First-principles data

The reaction O-H* + O-AlMe(OiPr)* → (O)2Al(OiPr)* + CH4 (later ligand exchange; following O-H* + AlMe2(OiPr) → O-AlMe(OiPr)* + CH4; the grafted Al is bonded to one O and one OH of the surface) on amorphous SiO2 surface with an OH density of 4.1 nm⁻² (1.45 nm² cell) was studied in ωB97M-V//r²SCAN+rVV10 with a CCSD(T) cluster correction (remark: r2SCAN+rVV10 missed its lab check on barriers; a higher saddle may lie on the way; one patch of a glass that a learned potential made), where its activation barrier equals 1.00 eV.
Within GGA-PBEsol, titanium nitride (TiN) in Fm-3m (in uniaxial strain normal to (111), lateral lattice held) (remark: past the first instability in r2SCAN) is found to have a true stress σ at a tensile strain of 15% of 60.1 GPa, a true stress σ at a tensile strain of 18% of 68.2 GPa, a true stress σ at a tensile strain of 21% of 75.3 GPa, a true stress σ at a tensile strain of 24% of 81.3 GPa, a true stress σ at a tensile strain of 27% of 86.5 GPa and a true stress σ at a tensile strain of 30% of 90.9 GPa.
Within HSE, Mg on In's site with added H near the interface of amorphous Al2O3 on amorphous In3GaZn2O8 (2.4 Å into the amorphous In3GaZn2O8 from interface 1) (remark: one site in one model; this method missed its lab check) is found to have a (+2/0) charge transition level above the VBM of amorphous In3GaZn2O8 of 1.08 eV.
O interstitial in low-density amorphous InGaZnO4 (5.24 g/cm³) (at a site where it rests at charge 0 as a peroxide ion, with O bonded to Ga at 1.93 Å, In at 2.28 Å, and O bonded to Zn at 1.96 Å, In at 2.22 Å) was studied in r²SCAN (remark: a learned potential made the glass; not checked against measurements, and a related check on crystals missed; a single hole may be bound too weakly; one site in one model; a lower form of another sort isn't counted), where its (0/-1) defect level below the bottom of the conduction band equals 0.50 eV, its (-1/-2) defect level below the bottom of the conduction band equals 0.89 eV, its (0/-1) defect level above the top of the valence band equals 0.77 eV and its (-1/-2) defect level above the top of the valence band equals 0.38 eV.
the reaction cyclo[C(C(CH3)2)CHCHC(CH3)CHCH]* + O* → cyclo[C(C(CH2)(CH3))CHCHC(CH3)CHCH]* + OH* on Ru(10-11) was studied in rev-vdW-DF2 (remark: this method missed its lab check), where its activation barrier with respect to the separately adsorbed reactants equals 1.17 eV.
Within r²SCAN+rVV10, Bi-for-Sn substitution in a freestanding 1T-phase SnSe2 monolayer (remark: such values missed their lab check) is found to have a (+2/+1) defect level above the top of the valence band of -0.74 eV, a (+2/+1) defect level below the bottom of the conduction band of 1.85 eV, a (+2/+1) charge transition level relative to the vacuum level of -7.08 eV, a (+1/0) defect level above the top of the valence band of 0.01 eV, a (+1/0) defect level below the bottom of the conduction band of 1.10 eV and a (+1/0) charge transition level relative to the vacuum level of -6.33 eV.
the reaction MoOCl4* → MoOCl3* + Cl* on Mo(110) precovered with 6.2 O per nm² (1.12 nm² cell) was studied in harmonic transition-state theory on rev-vdW-DF2 (remark: this method missed its lab check on clean surfaces' barriers; no saddle, as the path falls straight to the products; may be too fast, as any rise to the separated fragments isn't counted), where its common logarithm of the reaction probability per surface collision from the gas phase at 300 °C, layer blocking not included equals 0.0.
aqueous [In(C3H2O4)(H2O)4]⁺ (octahedral, singlet, ligand bound by 2 carboxyl O; ligand, in any protonation state: malonate) was studied in B3LYP-D4/C-PCM with no outer waters, where its O-H bond distance (most positive H) equals 0.973 Å, its zero-point energy equals 405.2 kJ/mol and its coordination number of In equals 6.
Within transition-state theory with Eckart tunneling on CCSD(T)//ωB97X-D3(BJ), the gas-phase addition MoO2Br2 + BH3 → MoH(O)(BH2O)Br2 (remark: not checked against measurements; in ωB97M-V at 300 °C it's limited by collisions, so only an upper bound; overstated, as the saddle lies below the reactants; may be far slower at low pressure; its basis overbinds saddles with such heavy atoms, so the barrier is probably too low) is found to have a common logarithm of the high-pressure limiting rate coefficient in cm³ molecule⁻¹ s⁻¹ at 100 °C of -9.2, a common logarithm of the high-pressure limiting rate coefficient in cm³ molecule⁻¹ s⁻¹ at 200 °C of -9.3, a common logarithm of the high-pressure limiting rate coefficient in cm³ molecule⁻¹ s⁻¹ at 300 °C of -9.7 and a common logarithm of the high-pressure limiting rate coefficient in cm³ molecule⁻¹ s⁻¹ at 400 °C of -10.1.
Within r²SCAN+rVV10, the Ruddlesden-Popper phase Sr5Ti4O13 ((001) film at +3% biaxial strain, space group Cmc21, the ideal Ruddlesden-Popper cell's axes a ≤ b) (remark: this method missed its lab check; the cell is polar, so this may be a frozen ferroelectric's response; r2SCAN+rVV10 missed a lab check of how strain shifts anatase's soft mode) is found to have a soft-mode frequency (E ∥ a) of 141 cm^-1, an ω_soft (E ∥ b) of 141 cm^-1, a polar soft-mode frequency ω_SM along c of 170 cm^-1, a Δε_soft/ε_ion along a of 0.22, a Δε_soft/ε_ion along b of 0.22 and a Δε_soft/ε_ion along c of 0.11.
H2S(ads) on clean Cu(110) (coverage 0.93 per nm², intact) was studied in vdW-DF2, where its d_min(S_ads-Cu_surf) equals 2.48 Å.
Within r²SCAN+rVV10//rev-vdW-DF2, cyclo[C(CH2CH3)CH2CH2CH2CH2]_ads → cyclo[C(CH2CH3)CH2CH2CH2CH]_ads + H_ads at the iridium (111) surface (remark: not checked against measurements) is found to have an energy change of the surface reaction, each species adsorbed on its own of -0.59 eV.